First-principles data

At the HSEsol level, a (110) slab of ordered Mg0.5Zn0.5Sc [P4mm, no. 99] (thickness t = 8.9 Å) shows a calculated energy gap of 0.00 eV.
According to HSEsol, Ti6CrMn3Ir2 [Amm2, no. 38] has a calculated energy gap of 0.00 eV.
At the r2SCAN+SOC level, La2Rh2Pd [Immm, no. 71] shows a calculated energy gap of 0.00 eV.
According to rev-vdW-DF2, Ti4NbGe3 [I4/mcm, no. 140] has a calculated energy gap of 0.00 eV.